TeAsCl (P3m1) by rVV10 (remark: without LO-TO splitting) -> ω_max(Γ) 230 cm^-1
hexagonal Co6CaSb4 (#187), neutral vacant cobalt site (10-fold site), 33-atom cell by PBEsol+DMFT -> highest long-lived on-site d-electron moment in the paramagnetic (PM) phase 0.509 μB, maximum equal-time d-shell moment 1.469 μB
tetragonal PtCo4Mn3 (#115), iridium substituting for cobalt (site 2 of 3), 1 in 16 by GGA-PBEsol (remark: doubtful) -> substitution energy E_sub -0.47 eV
CuSO4 (P21/m), sheet, 2 layers by r2SCAN+D3(BJ) (remark: not the ground state) -> net magnetic moment μ 0.17 μB/atom
Mo2C (P-31m), (10-10) surface, 4.5 Å film by r²SCAN -> average DOS within approximately ±0.2 eV of the Fermi level 0.929 states/eV per atom
monoclinic PdTa2S6 (#12), iridium substituting for tantalum, 1 in 6 by HISS (remark: doubtful: the average over energy may be far from the value at the Fermi level itself, and can even change the other way) -> average DOS within approximately ±0.4 eV of the Fermi level 0.010 states/eV per atom
CaWO4 (I41/amd), N substituting for O, 1 in 24 by GGA-PBEsol -> substitution energy E_sub 5.29 eV
orthorhombic ordered In0.75Al0.25As0.5Sb0.5 (#25), phosphorus substituting for antimony (next to 4 In), 1 in 8 by GGA-PBEsol -> calculated electronic gap between occupied and empty levels 0.000 eV
monoclinic silver dichromate (Ag2Cr2O7) (#12), calcium substituting for silver, 1 in 6 by r2SCAN+rVV10 -> cell spin magnetic moment 1 μB, maximum atom-resolved spin moment 0.253 μB
Mg7AgSi4 (Cm), far pair by OFR2 (remark: doubtful: it includes the strain energy of another functional's geometry) -> binding energy E_b of the defect pair (negative for attraction) 0.042 eV
rhombohedral Fe6Si (#166), ruthenium substituting for iron (next to 8 Fe), 1 in 24 by r²SCAN -> average DOS within approximately ±0.4 eV of the Fermi level 0.589 states/eV per atom, spin polarisation of the electronic states near the Fermi level -35.32 %, cell spin magnetic moment 58.39 μB, maximum atom-resolved spin moment 2.752 μB
tetragonal HgPtCs2Br6 (#139), neutral vacant bromine site (next to 1 Pt), 30-atom cell by r²SCAN -> mean outward displacement of first-shell atoms from the defect site -0.032 Å, maximum host-atom displacement Δr_max 0.636 Å
Hf2CrN3 (P-3m1), Co substituting for Cr, 1 in 8 by GGA-PBEsol -> substitution energy E_sub 1.31 eV
tetragonal Al4Ag (#139), palladium substituting for silver, 1 in 5 by GGA-PBEsol (remark: doubtful) -> average DOS within approximately ±0.4 eV of the Fermi level 0.326 states/eV per atom
trigonal In2Cu3 (#164) by GGA-PBEsol -> average DOS within approximately ±0.4 eV of the Fermi level 0.238 states/eV per atom
tetragonal MoGeSi (#129), (101) facet, 12.4 Å film by HSE -> calculated bandgap 0.00 eV